Crystal, Symmetry, Case, Method, Remark, Highest-frequency Γ mode without LO–TO splitting [cm-1]
triclinic C7H10NO5P, #2, 2 GPa, rVV10, without LO-TO splitting, 3172